First-principles data

Compound  Symmetry  System  Method  WGP extinction ratio at λ = 365 nm [dB]  TM transmittance of the wire grid at 365 nm [%]
Ti2WRe5  R-3m  -  Meep, on r2SCAN  45.4  61
tetragonal Os2TiAl  P4/mmm  -  Meep, on r2SCAN  48.7  59
tetragonal TiNb2O3  P4/mmm  -  Meep, on r2SCAN+U  21.3  64
hexagonal Zr2TiO3  P-6  gap: HSE06, wavelength: 365, period: 100, width: 30, height: 150  Meep, on r2SCAN  23.0  65